First-principles data

Calculations on a surface W atom (bonded to 10 W, and to C of the adsorbate; 0.1 Å above the adsorbate-free surface's top heavy atom; one of 2 alike) beside intact adsorbed hexafluorobutadiene on clean W(110) surface (0.88 nm⁻² coverage) with r2SCAN ΔSCF on r2SCAN+rVV10 geometries (remark: its lab check passed, but had no case like this; at best metastable, as a reacted form is lower) yield a BE(W 4f7/2) relative to the Fermi edge with single-line experimental calibration of 31.02 eV, a XPS chemical shift of W 4f7/2 from the substrate component of -0.37 eV, a W 4f7/2 CLS in the initial-state approximation, relative to the substrate peak of -0.27 eV and a screening component of the substrate-referenced tungsten 4f7/2 binding-energy shift of -0.10 eV.